At the r²SCAN level, monoclinic LaTaO4 (P21/c) shows an energy of formation of -3.53 eV per atom.
At the r²SCAN+rVV10 level, CsKAgTeBr (Cmc2₁) shows an energy of formation of -1.23 eV per atom.
At the r²SCAN level, ReIrAl₃ (Cmcm) shows an energy of formation of -0.61 eV per atom.
At the r²SCAN level, Li₄Zn₅Ga₂SiAs₈ (P4̄2m) shows an energy of formation of -0.48 eV per atom.
According to r²SCAN+rVV10, BeHfTe (P6₃/mmc) has an energy of formation of -0.49 eV per atom.
According to r²SCAN+U, Ni₁₁Mn₂O₁₃ (P1̄) has an energy of formation of -1.34 eV per atom.
At the vdW-DF3-opt2 level, BaSbTe2F (P21/m) shows an energy of formation of -1.60 eV per atom.
At the r²SCAN+rVV10 level, CuHg₂InSe₄ (Cm) shows an energy of formation of -0.36 eV per atom.
At the r²SCAN level, NaLa(O₂)₂ (I4₁/amd) shows an energy of formation of -1.92 eV per atom.
According to r²SCAN+rVV10, K₃Sr₁₆Sm₅Sb₂S₂₂ (Cm) has an energy of formation of -2.29 eV per atom.
At the r²SCAN level, Ti₂Cu₂O (P3̄m1) shows an energy of formation of -0.98 eV per atom.
At the HSE level, Li₈Sr₃Ca₃CuP₃N₁₂ (P2₁) shows an energy of formation of -0.85 eV per atom.